Relaxed structures from a DFT study of Al on Ga's site next to Be on Ga's site in Ga2O3 (C2/m); on the Ga site with 4 O at a mean 1.84 Å and the Ga site with 6 O at a mean 2.00 Å

They can include metastable forms, forms that only their symmetry keeps from distorting, and reference structures, such as a clean host or a free molecule. Many lattices were held, and may come from another functional. Learned potentials proposed many of the starting structures, and made any amorphous part.

A supercell with the defect (1 Al, 1 Be, 66 Ga and 102 O atoms, charge +1, net moment 2 μB), relaxed in HSE06:
170
Lattice="-3.3507 -4.5598 -11.2842 -1.3888 -12.1593 5.641 -10.8679 6.0797 -5.6454" pbc="T T T"
Ga -13.518 1.519 -15.28
Ga -13.533 -1.533 -15.249
O -13.072 -4.557 -13.487
O -13.057 -1.519 -13.484
O -13.063 1.527 -13.506
Ga -10.184 0.004 -12.967
Ga -10.182 -3.04 -12.94
O -9.196 -1.515 -12.675
O -9.198 -4.561 -12.64
Ga -13.41 -6.058 -12.327
Ga -13.412 -3.03 -12.323
Ga -13.402 0.007 -12.332
O -5.385 -4.554 -11.654
O -11.511 0.011 -11.656
O -11.523 -6.089 -11.642
O -11.516 -3.042 -11.635
O -13.569 -7.591 -10.91
O -7.44 -6.078 -10.906
O -13.57 -4.558 -10.909
O -7.446 -3.038 -10.921
O -13.563 -1.517 -10.909
Ga -11.659 -10.634 -10.266
Ga -11.671 -7.578 -10.222
Ga -5.55 -6.083 -10.233
Ga -11.677 -4.552 -10.232
Ga -5.558 -3.042 -10.24
Ga -11.672 -1.508 -10.234
Ga -11.657 1.54 -10.248
O -9.768 -7.6 -9.94
O -3.629 -6.083 -9.928
O -9.771 -4.564 -9.871
O -9.76 -1.502 -9.916
O -9.746 1.578 -9.921
Ga -8.767 -9.104 -9.6
Ga -8.777 -6.087 -9.598
Ga -8.785 -3.031 -9.62
Ga -8.784 0.038 -9.637
O -12.03 -12.146 -9.109
O -12.017 -9.117 -9.105
O -5.883 -7.601 -9.076
O -5.887 -4.562 -9.075
O -11.993 -3.043 -9.059
O -5.893 -1.525 -9.086
O -11.999 0.019 -9.085
O -11.975 3.073 -9.093
O -11.992 -6.064 -9.048
O -8.314 -12.149 -7.858
O -8.327 -0.01 -7.859
O -8.356 -9.049 -7.816
O -8.398 -6.133 -7.802
O -8.373 -3.079 -7.832
Ga -5.432 -13.68 -7.305
Ga -5.437 -10.635 -7.297
Ga -11.547 -9.119 -7.324
Ga -5.464 -7.597 -7.289
Ga -11.558 -6.108 -7.272
Ga -5.43 -4.567 -7.297
Ga -11.578 -3.025 -7.287
Ga -5.444 -1.528 -7.308
Ga -11.558 0.008 -7.308
Ga -11.555 3.048 -7.312
O -4.45 -12.16 -7.007
O -10.574 -10.644 -7.04
O -4.457 -9.112 -7.003
O -10.544 -7.61 -7.009
O -4.448 -6.088 -7.009
O -4.448 -3.043 -7.018
O -10.581 -1.518 -7.004
O -10.573 1.527 -7.01
O -10.557 4.583 -7.043
O -10.634 -4.559 -6.787
Ga -8.672 -13.668 -6.696
Ga -8.667 -10.614 -6.704
Ga -2.531 -3.034 -6.68
Ga -8.665 -1.533 -6.699
Ga -8.663 1.501 -6.707
Al -8.692 -7.594 -6.638
Ga -8.654 -4.605 -6.649
O -6.772 -13.686 -6.02
O -6.787 -10.626 -6.012
O -12.884 -9.097 -6.02
O -6.836 -7.588 -6.027
O -12.928 -6.071 -6.014
O -6.781 -4.581 -6
O -6.783 -1.535 -6.011
O -6.788 1.526 -6.008
O -8.831 -12.151 -5.293
O -8.845 -9.06 -5.307
O -8.894 -6.147 -5.266
O -2.692 -4.551 -5.278
O -8.81 -3.06 -5.276
O -2.694 -1.516 -5.28
O -8.832 -0.013 -5.283
O -8.835 3.037 -5.268
Ga -6.954 -12.154 -4.6
Ga -6.962 -9.111 -4.606
Ga -13.009 -7.573 -4.606
Ga -6.994 -6.093 -4.593
Ga -6.926 -3.049 -4.591
Ga -6.952 -0.015 -4.593
Ga -6.951 3.025 -4.584
O -11.034 -4.706 -4.412
O -5.018 -15.2 -4.318
O -5.042 -12.152 -4.276
O -5.047 -9.109 -4.272
O -11.093 -7.45 -4.281
O -5.051 -6.079 -4.267
O -5.026 -3.045 -4.266
O -11.134 -1.569 -4.27
O -5.044 -0.013 -4.269
O -11.155 1.502 -4.269
Be -10.142 -6.178 -4.236
Ga -4.063 -13.672 -3.974
Ga -4.06 -10.629 -3.978
Ga -10.179 -9.017 -3.993
Ga -4.054 -7.591 -3.982
Ga -4.041 -4.57 -3.982
Ga -10.108 -3.069 -3.978
Ga -4.03 -1.523 -3.981
Ga -10.17 -0.023 -3.983
O -7.302 -10.632 -3.447
O -7.299 -7.599 -3.427
O -7.306 -4.571 -3.428
O -7.296 -1.534 -3.43
O -7.286 1.51 -3.433
O -9.817 -6.063 -2.466
O -3.592 -13.679 -2.211
O -3.602 -10.64 -2.204
O -9.729 -9.113 -2.209
O -3.582 -7.603 -2.207
O -3.576 -4.56 -2.205
O -9.736 -3.051 -2.203
O -3.583 -1.514 -2.202
O -3.598 1.526 -2.211
Ga -6.843 -10.64 -1.673
Ga -6.807 -7.6 -1.669
Ga -6.794 -4.561 -1.669
Ga -6.824 -1.523 -1.658
O -11.929 -4.574 -1.463
O -5.858 -12.161 -1.381
O -5.849 -9.125 -1.372
O -5.822 -6.084 -1.365
O -5.828 -3.038 -1.375
Ga -3.955 -12.169 -1.056
Ga -3.945 -9.117 -1.056
Ga -10.073 -7.666 -1.005
Ga -3.911 -6.08 -1.043
Ga -10.07 -4.507 -0.994
Ga -3.916 -3.037 -1.043
Ga -3.934 0.004 -1.043
O -2.048 -9.141 -0.353
O -8.191 -7.558 -0.414
O -2.026 -6.091 -0.359
O -8.186 -4.595 -0.419
O -2.024 -3.033 -0.367
O -10.234 -6.074 0.286
O -4.133 -10.638 0.359
O -4.082 -7.612 0.368
O -4.079 -4.559 0.374
Ga -2.284 -10.656 1.008
Ga -2.188 -7.607 1.046
Ga -2.197 -4.564 1.055
O -6.436 -9.105 1.36
O -6.406 -6.065 1.366
Ga -5.472 -10.64 1.663
Ga -5.43 -7.593 1.656
O -2.543 -12.136 2.192
O -2.471 -9.156 2.19
O -2.529 -6.094 2.208
Ga -2.103 -12.158 3.966
